DFT results

crystal; symmetry; system; functional; remark; result
gallium(III) arsenide; F-43m; manganese replacing gallium at the intrinsic stacking fault on the (111) plane, charge -1, relative to its site in the bulk on the polar fault's lower-energy side; HSE06 on r2SCAN geometries (VASP); "not checked against measurements; uncertain by about 0.005 eV from the potential step across the fault"; "site energy ΔE in a hexagonal (h) stacking environment, 0.4 Å from the centre of the planar defect towards the cation-terminated face -0.032 eV; site energy at 2.9 Å from the fault center toward the anion face (hexagonal stacking) -0.024 eV"
silicon carbide; P63mc; Sc_Si substitutional defect at a (0001) double Shockley SF (DSSF) with (6,2) stacking, 4H polytype, Zhdanov numbers counted towards the Si face, charge -1, relative to its cubic site in the bulk on the polar fault's lower-energy side; HSE06 on r2SCAN geometries (VASP); "not checked against measurements; uncertain by about 0.01 eV from the potential step across the fault"; "site energy at 0.9 Å from the fault center toward the anion face (cubic stacking) 0.423 eV; site energy at 1.6 Å from the fault center toward the cation face (cubic stacking) 0.355 eV; site energy at 4.1 Å from the fault center toward the cation face (cubic stacking) 0.264 eV"
Ge; Fd-3m; N on Ge's site at the extrinsic stacking fault on (111), charge +1, relative to its site in the bulk; r2SCAN (VASP); not checked against measurements; "site energy at 1.2 Å from the fault center (cubic stacking) -0.001 eV; segregation energy in a hexagonally stacked layer 2.0 Å from the fault centre -0.014 eV; segregation energy in a hexagonally stacked layer 4.5 Å from the fault centre -0.003 eV; site energy at 5.3 Å from the fault center (cubic stacking) -0.024 eV; site energy at 8.6 Å from the fault center (cubic stacking) -0.005 eV"
gallium(III) phosphide; F-43m; Be replacing Ga at the coherent twin interface with (111) twin plane, a rotation twin, charge -1, relative to its site in the bulk on the polar fault's lower-energy side; PBEsol on rescaled r2SCAN geometries (VASP); "not checked against measurements; uncertain by about 0.005 eV from the potential step across the fault"; "site energy at 1.2 Å from the fault center toward the anion face (hexagonal stacking) 0.035 eV; site energy at 2.0 Å from the fault center toward the cation face (cubic stacking) 0.013 eV; site energy at 5.1 Å from the fault center toward the cation face (cubic stacking) 0.001 eV"